Relaxed structures from a DFT study of V on Si's site at the 90° Shockley partial in Si (Fd-3m)

They can include metastable forms and reference structures, such as a clean host or a free molecule. Learned potentials proposed many of the starting structures, and made any amorphous part.

The defect in the dipole's cell (Si575V, charge -1, net moment 2 μB), relaxed in r2SCAN:
576
Lattice="18.8433 -18.9121 -0.0004 21.0148 18.9121 -0.0003 0 0 15.3992" pbc="T T T"
Si 16.442 -13.003 0.038
Si 23.081 -12.993 0.043
Si 18.659 -12.211 0.034
Si 25.253 -12.159 0.037
Si 11.927 -9.859 0.026
Si 7.476 -6.655 0.048
Si 9.707 -5.787 0.044
Si 30.722 3.351 0.033
Si 30.712 5.774 0.033
Si 32.941 6.65 0.038
Si 26.256 9.06 0.001
Si 28.496 9.858 0.029
Si 15.162 12.175 0.021
Si 21.752 12.212 0.035
Si 17.335 13.009 0.032
Si 23.967 13 0.045
Si 21.001 -16.153 0.095
Si 16.527 -15.365 0.074
Si 9.697 -3.371 0.066
Si 31.779 -2.86 0.102
Si 5.065 -2.747 0.104
Si 37.87 -0.398 0.144
Si 35.57 0.369 0.149
Si 35.326 2.736 0.073
Si 8.647 2.898 0.128
Si 4.335 3.567 0.099
Si 17.232 15.362 0.076
Si 23.867 15.36 0.086
Si 19.408 16.164 0.086
Si 2.475 0.402 0.185
Si 4.734 -0.392 0.257
Si 31.292 -0.573 0.42
Si 9.092 0.62 0.531
Si 11.362 0.629 1.423
Si 29.071 -0.619 1.484
Si 15.75 -0.396 1.694
Si 26.435 -3.591 1.824
Si 13.152 -3.474 1.823
Si 19.902 -3.544 1.835
Si 28.646 -2.901 1.804
Si 15.454 -2.742 1.821
Si 22.137 -2.739 1.832
Si 22.388 -0.386 1.789
Si 18.014 0.392 1.761
Si 24.631 0.412 1.759
Si 18.289 2.741 1.818
Si 24.963 2.757 1.841
Si 11.776 2.911 1.784
Si 20.525 3.548 1.834
Si 13.991 3.597 1.804
Si 14.053 5.937 1.843
Si 15.292 -9.844 1.925
Si 21.945 -9.848 1.918
Si 28.522 -9.797 1.869
Si 17.523 -9.059 1.916
Si 24.141 -9.04 1.91
Si 30.739 -6.782 1.864
Si 17.559 -6.695 1.877
Si 24.165 -6.697 1.874
Si 13.087 -5.856 1.877
Si 19.792 -5.904 1.872
Si 26.37 -5.928 1.853
Si 27.26 3.503 1.856
Si 20.633 5.908 1.869
Si 27.333 5.877 1.895
Si 16.26 6.704 1.865
Si 22.866 6.7 1.881
Si 9.686 6.8 1.862
Si 16.28 9.049 1.902
Si 22.899 9.063 1.917
Si 11.905 9.813 1.868
Si 25.13 9.85 1.93
Si 18.476 9.856 1.913
Si 17.677 -16.148 2.005
Si 19.878 -15.355 2.009
Si 13.085 -13.026 1.969
Si 19.778 -12.999 1.965
Si 15.311 -12.216 1.959
Si 21.977 -12.202 1.961
Si 10.815 -9.029 1.952
Si 10.829 -6.623 1.956
Si 32.916 -5.972 1.954
Si 6.319 -5.885 1.978
Si 32.852 -3.639 2.014
Si 6.245 -3.513 2.015
Si 34.983 -2.756 2.017
Si 8.467 -2.648 2.026
Si 31.947 2.651 2.004
Si 5.437 2.769 2.033
Si 34.169 3.513 1.996
Si 7.566 3.661 2.039
Si 7.508 5.993 1.968
Si 29.598 6.623 1.95
Si 29.611 9.03 1.954
Si 18.436 12.212 1.95
Si 25.106 12.22 1.964
Si 20.634 13.006 1.963
Si 20.527 15.363 2.004
Si 22.725 16.154 2.016
Si 1.379 -0.4 2.089
Si 38.968 0.4 2.066
Si 34.592 -0.411 2.158
Si 5.807 0.423 2.203
Si 32.306 0.308 2.316
Si 8.087 -0.31 2.389
Si 12.377 -0.304 3.419
Si 28.058 0.309 3.475
Si 25.76 -0.395 3.628
Si 14.673 0.406 3.595
Si 25.43 -2.739 3.74
Si 12.028 -2.646 3.74
Si 19.08 -0.401 3.703
Si 21.331 0.409 3.719
Si 14.999 2.75 3.721
Si 17.223 3.536 3.746
Si 10.773 3.759 3.735
Si 18.638 -9.844 3.846
Si 25.227 -9.824 3.84
Si 14.169 -9.05 3.846
Si 20.853 -9.05 3.839
Si 27.424 -9.048 3.797
Si 14.199 -6.669 3.807
Si 20.887 -6.691 3.801
Si 27.429 -6.728 3.782
Si 29.647 -6.048 3.782
Si 16.454 -5.903 3.797
Si 23.102 -5.887 3.794
Si 29.654 -3.743 3.75
Si 16.555 -3.54 3.754
Si 23.209 -3.53 3.759
Si 18.817 -2.753 3.757
Si 28.399 2.658 3.757
Si 21.608 2.761 3.761
Si 23.868 3.552 3.771
Si 17.326 5.892 3.783
Si 23.97 5.915 3.806
Si 10.78 6.064 3.775
Si 12.999 6.743 3.774
Si 19.54 6.698 3.797
Si 26.224 6.686 3.822
Si 13.002 9.064 3.795
Si 19.572 9.057 3.832
Si 15.199 9.838 3.832
Si 21.786 9.851 3.845
Si 21 -16.152 3.941
Si 16.548 -15.352 3.928
Si 16.452 -12.992 3.89
Si 23.081 -12.992 3.892
Si 18.667 -12.204 3.885
Si 25.254 -12.158 3.887
Si 11.93 -9.852 3.877
Si 7.476 -6.654 3.897
Si 9.707 -5.787 3.893
Si 9.697 -3.37 3.915
Si 35.35 2.756 3.935
Si 30.731 3.377 3.903
Si 4.334 3.567 3.946
Si 30.718 5.794 3.889
Si 32.949 6.661 3.891
Si 26.254 9.064 3.854
Si 28.496 9.859 3.878
Si 15.167 12.174 3.874
Si 21.753 12.212 3.881
Si 17.341 13.004 3.884
Si 23.968 13.001 3.892
Si 17.239 15.357 3.933
Si 23.87 15.361 3.932
Si 19.416 16.163 3.939
Si 31.784 -2.884 3.964
Si 5.066 -2.746 3.951
Si 37.932 -0.392 4.018
Si 2.47 0.402 4.017
Si 8.646 2.898 3.977
Si 4.731 -0.391 4.096
Si 35.669 0.399 4.062
Si 31.34 -0.604 4.35
Si 9.09 0.62 4.381
Si 29.093 -0.612 5.325
Si 11.36 0.628 5.273
Si 15.746 -0.396 5.548
Si 22.435 -0.386 5.629
Si 18.008 0.394 5.619
Si 24.705 0.402 5.586
Si 11.776 2.91 5.634
Si 28.522 -9.795 5.719
Si 30.741 -6.78 5.718
Si 17.564 -6.691 5.727
Si 24.171 -6.691 5.723
Si 13.087 -5.854 5.728
Si 19.797 -5.9 5.722
Si 26.377 -5.92 5.703
Si 26.447 -3.581 5.671
Si 13.151 -3.473 5.674
Si 19.909 -3.54 5.686
Si 28.662 -2.893 5.657
Si 15.453 -2.741 5.672
Si 22.147 -2.734 5.682
Si 18.286 2.744 5.671
Si 24.981 2.751 5.685
Si 27.282 3.483 5.692
Si 13.99 3.598 5.654
Si 20.522 3.55 5.688
Si 14.052 5.937 5.695
Si 20.631 5.91 5.721
Si 27.342 5.866 5.738
Si 16.261 6.698 5.711
Si 22.864 6.702 5.734
Si 9.685 6.8 5.712
Si 16.285 9.039 5.746
Si 11.905 9.815 5.719
Si 13.091 -13.018 5.822
Si 19.786 -12.992 5.816
Si 15.318 -12.21 5.811
Si 21.983 -12.197 5.811
Si 15.296 -9.839 5.776
Si 21.95 -9.843 5.769
Si 17.528 -9.055 5.766
Si 10.816 -9.024 5.804
Si 24.146 -9.035 5.761
Si 10.829 -6.619 5.807
Si 32.922 -5.978 5.808
Si 6.317 -5.883 5.827
Si 7.507 5.993 5.818
Si 29.6 6.633 5.803
Si 29.61 9.037 5.804
Si 22.898 9.066 5.768
Si 18.479 9.852 5.762
Si 25.128 9.854 5.781
Si 18.444 12.206 5.8
Si 25.104 12.224 5.814
Si 20.641 13.002 5.811
Si 17.694 -16.141 5.86
Si 19.89 -15.348 5.86
Si 32.863 -3.644 5.88
Si 6.244 -3.51 5.865
Si 34.994 -2.757 5.871
Si 8.466 -2.647 5.876
Si 1.417 -0.398 5.941
Si 39.03 0.412 5.924
Si 31.962 2.656 5.862
Si 5.433 2.769 5.883
Si 34.182 3.522 5.853
Si 7.563 3.661 5.889
Si 20.537 15.358 5.853
Si 22.733 16.153 5.864
Si 34.626 -0.408 6.026
Si 5.797 0.421 6.05
Si 8.08 -0.31 6.237
Si 32.341 0.317 6.218
Si 12.374 -0.304 7.27
Si 28.106 0.328 7.339
Si 14.667 0.406 7.445
Si 19.098 -0.4 7.547
Si 25.801 -0.393 7.489
Si 27.427 -9.043 7.647
Si 27.437 -6.721 7.631
Si 29.655 -6.035 7.635
Si 16.457 -5.901 7.647
Si 23.108 -5.882 7.644
Si 29.675 -3.726 7.606
Si 16.558 -3.538 7.603
Si 23.221 -3.525 7.61
Si 18.822 -2.75 7.606
Si 25.448 -2.735 7.593
Si 12.026 -2.646 7.59
Si 21.361 0.406 7.56
Si 14.997 2.75 7.571
Si 28.419 2.674 7.611
Si 21.616 2.759 7.608
Si 17.22 3.539 7.598
Si 23.878 3.544 7.616
Si 10.771 3.759 7.585
Si 17.324 5.896 7.636
Si 10.779 6.064 7.625
Si 12.996 6.746 7.625
Si 19.539 6.7 7.649
Si 13 9.068 7.649
Si 16.459 -12.987 7.741
Si 23.082 -12.99 7.743
Si 18.673 -12.2 7.736
Si 25.255 -12.155 7.737
Si 11.933 -9.847 7.727
Si 18.642 -9.839 7.696
Si 25.23 -9.82 7.69
Si 14.172 -9.046 7.697
Si 20.857 -9.046 7.689
Si 7.474 -6.651 7.747
Si 14.202 -6.666 7.657
Si 20.893 -6.687 7.651
Si 9.706 -5.786 7.744
Si 30.724 5.804 7.737
Si 23.974 5.91 7.653
Si 26.227 6.68 7.665
Si 32.955 6.668 7.744
Si 19.571 9.058 7.685
Si 26.255 9.061 7.7
Si 15.205 9.822 7.675
Si 21.786 9.853 7.697
Si 28.494 9.864 7.727
Si 15.181 12.149 7.715
Si 21.753 12.213 7.734
Si 17.348 12.997 7.73
Si 23.968 13.002 7.745
Si 21.003 -16.151 7.796
Si 16.558 -15.346 7.779
Si 9.695 -3.369 7.765
Si 31.811 -2.881 7.833
Si 5.066 -2.746 7.803
Si 35.365 2.76 7.788
Si 8.645 2.898 7.827
Si 30.748 3.393 7.757
Si 4.336 3.569 7.798
Si 17.254 15.348 7.781
Si 23.869 15.362 7.786
Si 19.428 16.16 7.784
Si 37.975 -0.391 7.853
Si 2.476 0.403 7.883
Si 35.737 0.408 7.898
Si 4.734 -0.391 7.954
Si 9.085 0.619 8.23
Si 31.433 -0.595 8.277
Si 11.357 0.628 9.123
Si 29.136 -0.611 9.204
Si 15.748 -0.395 9.393
Si 24.731 0.398 9.446
Si 26.46 -3.579 9.525
Si 13.152 -3.473 9.523
Si 19.913 -3.539 9.534
Si 28.681 -2.893 9.523
Si 15.453 -2.741 9.521
Si 22.152 -2.732 9.53
Si 22.449 -0.385 9.481
Si 18.012 0.394 9.46
Si 18.289 2.744 9.518
Si 24.988 2.75 9.536
Si 11.774 2.91 9.484
Si 20.525 3.55 9.533
Si 27.283 3.489 9.541
Si 13.989 3.597 9.504
Si 14.052 5.936 9.544
Si 15.299 -9.835 9.626
Si 21.951 -9.842 9.619
Si 28.522 -9.794 9.57
Si 17.53 -9.051 9.616
Si 24.148 -9.033 9.611
Si 30.74 -6.768 9.577
Si 17.566 -6.689 9.577
Si 24.176 -6.688 9.573
Si 32.938 -6.013 9.643
Si 13.087 -5.853 9.578
Si 19.8 -5.898 9.571
Si 26.383 -5.917 9.554
Si 20.632 5.909 9.569
Si 27.342 5.87 9.585
Si 29.599 6.641 9.649
Si 16.259 6.703 9.566
Si 22.866 6.701 9.58
Si 9.685 6.801 9.562
Si 16.282 9.046 9.604
Si 22.898 9.064 9.617
Si 11.901 9.824 9.574
Si 18.478 9.853 9.614
Si 25.13 9.85 9.63
Si 17.688 -16.145 9.716
Si 19.886 -15.351 9.714
Si 13.101 -13.013 9.672
Si 19.784 -12.994 9.668
Si 15.323 -12.204 9.661
Si 21.982 -12.197 9.662
Si 10.816 -9.023 9.654
Si 10.829 -6.619 9.657
Si 6.318 -5.884 9.679
Si 32.882 -3.701 9.721
Si 6.243 -3.512 9.717
Si 34.997 -2.768 9.705
Si 8.465 -2.647 9.727
Si 31.986 2.644 9.693
Si 5.435 2.77 9.735
Si 34.188 3.529 9.701
Si 7.565 3.662 9.74
Si 7.507 5.994 9.669
Si 29.61 9.041 9.651
Si 18.441 12.207 9.655
Si 25.105 12.221 9.665
Si 20.638 13.004 9.665
Si 20.533 15.36 9.709
Si 22.73 16.154 9.719
Si 1.405 -0.398 9.803
Si 34.697 -0.408 9.83
Si 39.009 0.406 9.796
Si 5.801 0.422 9.905
Si 8.082 -0.31 10.09
Si 32.485 0.338 10.125
Si 12.375 -0.304 11.118
Si 28.116 0.331 11.248
Si 14.671 0.406 11.292
Si 25.45 -2.751 11.449
Si 12.027 -2.646 11.44
Si 19.09 -0.4 11.391
Si 25.819 -0.414 11.354
Si 21.347 0.408 11.397
Si 14.998 2.75 11.42
Si 17.222 3.538 11.446
Si 10.772 3.759 11.435
Si 18.639 -9.845 11.546
Si 25.233 -9.817 11.54
Si 14.17 -9.049 11.546
Si 20.854 -9.049 11.539
Si 27.43 -9.034 11.497
Si 14.201 -6.668 11.507
Si 20.891 -6.69 11.5
Si 27.444 -6.71 11.484
Si 29.655 -5.995 11.492
Si 16.455 -5.902 11.496
Si 23.107 -5.885 11.494
Si 29.738 -3.673 11.475
Si 16.557 -3.539 11.452
Si 23.218 -3.527 11.459
Si 18.82 -2.751 11.453
V 30.702 -0.658 11.53
Si 28.419 2.682 11.457
Si 21.614 2.76 11.455
Si 23.876 3.548 11.461
Si 17.325 5.895 11.486
Si 23.973 5.911 11.501
Si 10.779 6.064 11.474
Si 12.998 6.743 11.473
Si 19.54 6.699 11.498
Si 26.227 6.68 11.514
Si 13.002 9.064 11.494
Si 19.571 9.058 11.535
Si 15.201 9.834 11.536
Si 21.786 9.852 11.546
Si 21.003 -16.151 11.647
Si 16.539 -15.359 11.632
Si 16.45 -12.998 11.592
Si 23.084 -12.989 11.594
Si 18.665 -12.206 11.587
Si 25.257 -12.153 11.587
Si 11.932 -9.85 11.577
Si 7.475 -6.654 11.598
Si 9.706 -5.786 11.594
Si 9.696 -3.37 11.616
Si 31.887 -2.789 11.612
Si 35.345 2.735 11.64
Si 30.744 3.396 11.582
Si 4.337 3.569 11.649
Si 30.718 5.803 11.576
Si 32.949 6.664 11.589
Si 26.256 9.06 11.55
Si 28.496 9.86 11.579
Si 15.17 12.166 11.582
Si 21.752 12.212 11.585
Si 17.342 13.003 11.584
Si 23.967 13 11.595
Si 17.238 15.354 11.633
Si 23.868 15.36 11.637
Si 19.415 16.16 11.64
Si 5.065 -2.747 11.655
Si 37.937 -0.395 11.731
Si 2.474 0.403 11.737
Si 8.646 2.898 11.677
Si 4.733 -0.391 11.806
Si 35.672 0.374 11.786
Si 9.089 0.619 12.081
Si 11.36 0.628 12.973
Si 15.748 -0.396 13.242
Si 29 -0.523 13.295
Si 22.424 -0.387 13.314
Si 18.011 0.394 13.308
Si 24.689 0.403 13.273
Si 11.776 2.91 13.334
Si 28.522 -9.795 13.418
Si 30.738 -6.779 13.412
Si 17.559 -6.698 13.425
Si 24.169 -6.693 13.425
Si 13.086 -5.855 13.427
Si 19.793 -5.904 13.42
Si 26.375 -5.923 13.407
Si 26.46 -3.587 13.38
Si 13.152 -3.474 13.373
Si 19.906 -3.544 13.382
Si 28.664 -2.848 13.373
Si 15.453 -2.741 13.37
Si 22.144 -2.737 13.377
Si 18.288 2.743 13.368
Si 24.979 2.751 13.38
Si 20.524 3.549 13.382
Si 27.277 3.489 13.389
Si 13.991 3.597 13.353
Si 14.053 5.936 13.393
Si 20.632 5.909 13.419
Si 27.34 5.868 13.435
Si 16.26 6.702 13.416
Si 22.865 6.701 13.43
Si 9.685 6.801 13.411
Si 11.903 9.816 13.415
Si 13.068 -13.055 13.516
Si 19.782 -12.997 13.517
Si 15.297 -12.23 13.508
Si 21.98 -12.2 13.512
Si 15.287 -9.854 13.474
Si 21.947 -9.846 13.469
Si 17.519 -9.063 13.465
Si 10.815 -9.027 13.503
Si 24.143 -9.037 13.461
Si 10.829 -6.621 13.506
Si 32.911 -5.964 13.503
Si 6.318 -5.885 13.529
Si 31.898 2.565 13.52
Si 34.124 3.471 13.542
Si 7.507 5.993 13.518
Si 29.601 6.627 13.499
Si 16.282 9.045 13.455
Si 29.611 9.032 13.504
Si 22.898 9.065 13.467
Si 18.477 9.855 13.465
Si 25.13 9.85 13.479
Si 18.438 12.21 13.505
Si 25.105 12.221 13.515
Si 20.637 13.003 13.515
Si 17.685 -16.148 13.563
Si 19.883 -15.353 13.563
Si 32.851 -3.632 13.551
Si 6.244 -3.512 13.567
Si 34.978 -2.746 13.56
Si 8.466 -2.648 13.577
Si 34.42 -0.429 13.643
Si 31.975 0.147 13.562
Si 39.005 0.404 13.648
Si 5.436 2.769 13.584
Si 7.565 3.661 13.59
Si 20.529 15.359 13.558
Si 22.726 16.152 13.569
Si 1.402 -0.4 13.656
Si 5.801 0.422 13.755
Si 8.083 -0.31 13.94
Si 12.378 -0.304 14.968
Si 14.672 0.405 15.143
Si 27.907 0.357 15.148
Si 19.089 -0.402 15.24
Si 25.67 -0.397 15.223
Si 21.345 0.407 15.248
Si 27.423 -9.049 15.346
Si 27.43 -6.73 15.333
Si 29.646 -6.046 15.329
Si 16.453 -5.905 15.345
Si 23.097 -5.892 15.344
Si 29.659 -3.741 15.303
Si 16.556 -3.541 15.301
Si 23.202 -3.536 15.309
Si 18.819 -2.753 15.303
Si 25.423 -2.75 15.292
Si 12.028 -2.646 15.289
Si 14.999 2.749 15.27
Si 28.372 2.681 15.33
Si 21.612 2.759 15.304
Si 17.222 3.537 15.297
Si 23.873 3.548 15.311
Si 10.773 3.76 15.284
Si 17.325 5.894 15.336
Si 10.78 6.065 15.323
Si 12.998 6.744 15.322
Si 19.54 6.699 15.348
Si 13.001 9.065 15.342
Si 18.633 -9.85 15.395
Si 25.227 -9.825 15.39
Si 14.166 -9.055 15.394
Si 20.849 -9.054 15.388
Si 14.198 -6.672 15.356
Si 20.883 -6.695 15.35
Si 23.973 5.911 15.35
Si 26.227 6.68 15.365
Si 19.571 9.058 15.385
Si 15.198 9.84 15.382
Si 21.786 9.852 15.397
